Computed values

r2SCAN+U predicts that mercuric chromate (HgCrO4) (space group Cmcm) has a calculated minimum direct energy gap of 1.76 eV.
HSE06 gives Ca2MgSnTe4 (space group R-3m) a calculated minimum direct energy gap of 1.93 eV and a calculated Eg (with SOC) of 1.69 eV.
r2SCAN+rVV10 gives AgCaSF (space group Pccm) a calculated minimum direct energy gap of 2.34 eV.
HSE06 gives Sc2CaBaO5 (space group P4/mmm) a calculated minimum direct energy gap of 3.83 eV, a ρ_calc of 4.56 g/cm3 and a ΔE vs. competing phases of 62 meV per atom.
HSE06 gives Ta2Ba4K3Cs3O12 (space group F222) a calculated minimum direct energy gap of 3.58 eV.
HSE06 predicts that LuCuI4 (space group Pc) has a calculated minimum direct energy gap of 3.95 eV, a ρ_calc of 4.87 g/cm3 and a ΔE vs. competing phases of 59 meV per atom.
HSE06 gives Li2CuSbS4 (space group I-42m) a calculated minimum direct energy gap of 1.97 eV and a calculated Eg (with SOC) of 1.91 eV.
HSE06 predicts that RuAsP (space group P2_1/c) has a calculated minimum direct energy gap of 1.64 eV and a calculated Eg (with SOC) of 1.01 eV. In experiments on RuAsP (phase not stated), the optical gap is 0.8 eV (298 K, approximate, sintered powder, diffuse reflectance).